{"compound": "perovskite NaTaO3", "system": "(110) film at -2% biaxial strain, space group Pnma, pseudocubic axes a ≤ b, single domain at 0 K and fixed strain", "method": "r²SCAN+rVV10 with PBEsol's Born charges and ε∞", "remark": "this method missed its lab check; its force constants are noisier than usual; the soft mode is very sensitive to the pseudopotentials", "mean static relative permittivity": 98.9, "static out-of-plane permittivity": 151, "a-axis static dielectric constant": 122, "static dielectric constant along b": 122, "ε_c(0)": 52.9}
{"compound": "perovskite SrTiO3 with 1 Ca for Sr and 1 Hf for Ti in 8 formula units", "system": "one quasi-random cell, stress-free, space group P1, pseudocubic axes a ≤ b ≤ c, single domain at 0 K and fixed strain", "method": "r²SCAN+rVV10 with PBEsol's Born charges and ε∞", "remark": "this method missed its lab check; the perovskite cell's tilts and polarity may come from its cation order; functionals disagree over twofold along one direction; the cell is polar, so this may be a frozen ferroelectric's response; omits the quantum motion that keeps real SrTiO3 non-polar", "mean static relative permittivity": 124, "a-axis static dielectric constant": 124, "static dielectric constant along b": 161, "ε_c(0)": 87.1}
{"compound": "tetragonal (P42/nmc) Hf0.5Zr0.5O2 with Al on 12.5% of the cation sites and Mo on 6.25% of the cation sites", "system": "stress-free, one quasi-random Hf13Zr13Al4Mo2O64 cell", "method": "DFT-r2SCAN", "remark": "the same calculation in r2SCAN+rVV10 missed its lab check; the tetragonal cell is distorted, and is tetragonal only on average", "average clamped static dielectric constant": 29.9, "lowest principal clamped static permittivity ε^S": 18.5, "middle eigenvalue of the static dielectric tensor at fixed strain": 31.7, "largest principal static relative permittivity ε^S": 39.7}
{"compound": "P21/c monoclinic phase of ZrO2 with Sc dopants at 12.5% of cation sites and charge-neutralizing O vacancies at 3.12% of sites", "system": "on a (111) polar-phase template at +2% epitaxial strain, in its own energetically favored orientation, one Zr28Sc4O62 quasirandom configuration", "method": "DFT (LDA)", "remark": "not checked against measurements", "average clamped static dielectric constant": 20.3, "clamped static out-of-plane κ for a long axis about 55° and a 2-fold axis about 55° to the film normal, the normal lying in the obtuse angle": 21.2, "ε_∞ (mean)": 5.35, "lowest principal clamped static permittivity ε^S": 18.1, "middle eigenvalue of the static dielectric tensor at fixed strain": 21.3, "largest principal static relative permittivity ε^S": 21.6}
{"compound": "polar orthorhombic ZrO2 (space group Pca2_1) with 3.12% of the cations replaced by Y and 1.56% of the anions replaced by H", "system": "fully relaxed Zr31YO63H supercell, one special quasi-random structure", "method": "DFT-PBEsol", "average clamped static dielectric constant": 26.2, "long-axis (a) static dielectric constant, strain-clamped": 22.3, "static dielectric constant along b at fixed strain": 28.4, "static dielectric constant parallel to the polarization axis c at constant strain": 27.7}
{"compound": "tetragonal (P42/nmc) HfO2 with Nd on 6.25% of the cation sites and compensating vacancies on 1.56% of the O sites", "system": "clamped to the polar phase's (001) plane at 0% biaxial strain, in its own lowest orientation, one quasi-random Hf30Nd2O63 cell", "method": "DFT (LDA)", "remark": "the same calculation in r2SCAN+rVV10 missed its lab check; the tetragonal cell is distorted, and is tetragonal only on average", "average clamped static dielectric constant": 31.5, "clamped static out-of-plane κ for a fourfold axis lying in the film plane": 32.3, "lowest principal clamped static permittivity ε^S": 25.3, "middle eigenvalue of the static dielectric tensor at fixed strain": 30.0, "largest principal static relative permittivity ε^S": 39.2}
{"compound": "P21/c monoclinic phase of Hf0.5Zr0.5O2 with Ba dopants at 6.25% of cation sites and charge-neutralizing O vacancies at 3.12% of sites", "system": "on a (111) polar-phase template at 0% epitaxial strain, in its own energetically favored orientation, one Hf15Zr15Ba2O62 quasirandom configuration", "method": "DFT-PBEsol", "remark": "not checked against measurements", "average clamped static dielectric constant": 23.2, "ε_r,⊥ (static, clamped), long axis ~55° and twofold axis ~55° to the film's normal, normal within its acute angle": 21.2, "ε_∞ (mean)": 5.05, "lowest principal clamped static permittivity ε^S": 18.0, "middle eigenvalue of the static dielectric tensor at fixed strain": 23.0, "largest principal static relative permittivity ε^S": 28.6}
{"compound": "P42/nmc tetragonal Hf0.5Zr0.5O2 containing 12.5% lanthanum and 6.25% molybdenum on the metal sites", "system": "fully relaxed Hf13Zr13La4Mo2O64 supercell, one special quasi-random structure", "method": "DFT-HSE06", "remark": "the same calculation in r2SCAN+rVV10 missed its lab check; the tetragonal cell is distorted, and is tetragonal only on average", "average clamped static dielectric constant": 32.5, "lowest principal clamped static permittivity ε^S": 22.2, "middle eigenvalue of the static dielectric tensor at fixed strain": 36.1, "largest principal static relative permittivity ε^S": 39.0}
{"compound": "anatase TiO2/SiO2 (001) superlattice", "system": "5 and 1 cation planes in turn, stress-free, space group C2, the ideal anatase cell's axes a ≤ b, single domain at 0 K and fixed strain", "method": "DFT (LDA)", "remark": "the same calculation in r2SCAN+rVV10 missed its lab check; functionals give different space groups", "mean static relative permittivity": 27.7, "static ε_r normal to the layers": 18.4, "a-axis static dielectric constant": 32.3, "static dielectric constant along b": 32.3, "ε_c(0)": 18.4}
{"compound": "polar orthorhombic (Pca21) HfO2 with Mg on 3.12% of the cation sites and W on 3.12% of the cation sites", "system": "stress-free, one quasi-random Hf30MgWO64 cell", "method": "DFT-PBEsol", "average clamped static dielectric constant": 23.0, "long-axis (a) static dielectric constant, strain-clamped": 20.6, "static dielectric constant along b at fixed strain": 25.2, "static dielectric constant parallel to the polarization axis c at constant strain": 23.3}
{"compound": "P21/c monoclinic phase of HfO2 with Y dopants on 3.12% of cation sites and V co-dopants on 3.12%", "system": "fully relaxed Hf30YVO64 supercell, one special quasi-random structure", "method": "DFT-HSE06", "average clamped static dielectric constant": 18.5, "lowest principal clamped static permittivity ε^S": 14.9, "middle eigenvalue of the static dielectric tensor at fixed strain": 19.1, "largest principal static relative permittivity ε^S": 21.6}
{"compound": "anatase TiO2 with 1 Nd for Ti and 1 F for O in 16 formula units", "system": "lowest arrangement found, stress-free, space group P1, the ideal anatase cell's axes a ≤ b, single domain at 0 K and fixed strain", "method": "DFT (LDA)", "remark": "the same calculation in r2SCAN+rVV10 missed its lab check; the cell is polar, so this may be a frozen ferroelectric's response", "mean static relative permittivity": 46.5, "a-axis static dielectric constant": 42.0, "static dielectric constant along b": 70.9, "ε_c(0)": 26.7}